{"compound": "potassium aurate", "space_group": "Pmmm", "method": "r²SCAN+rVV10", "net magnetic moment [μB/atom]": 0.00}
{"compound": "Cu2InGaO4", "space_group": "R-3m", "method": "HSE06 hybrid DFT", "net magnetic moment [μB/atom]": 0.00}
{"compound": "Ti2CF2", "space_group": "P-3m1", "method": "r²SCAN+rVV10", "net magnetic moment [μB/atom]": 0.00}
{"compound": "GaSeBr", "space_group": "R3m", "method": "HSE06+D3", "net magnetic moment [μB/atom]": 0.00}
{"compound": "VRe", "space_group": "Pm-3m", "method": "r2SCAN meta-GGA", "net magnetic moment [μB/atom]": 0.00}
{"compound": "NdRe4Si2", "space_group": "Cmmm", "method": "DFT (PBEsol)", "remark": "4f moments left out", "net magnetic moment [μB/atom]": 0.00}
{"compound": "Au2TlPb", "space_group": "P-6m2", "method": "DFT (PBEsol)", "net magnetic moment [μB/atom]": 0.00}
{"compound": "InGa2Se3", "space_group": "Cmcm", "method": "r²SCAN+rVV10", "net magnetic moment [μB/atom]": 0.00}